When Au on Si's site in 3C-SiC in F-43m (3C polytype, charge -2, spin 1/2, about Cs symmetry, nucleus: C with 4 Si at 1.87 to 1.91 Å, 2.92 Å from the atom with the most spin, mean of 2 alike) is calculated with PBEsol on HSE06 geometries, the ¹³C Fermi contact term a is 14.0 MHz, the ¹³C anisotropic hyperfine parameter b (A∥ = a + 2b) is 2.83 MHz and the Voronoi atomic spin population ρ is 0.027 electrons.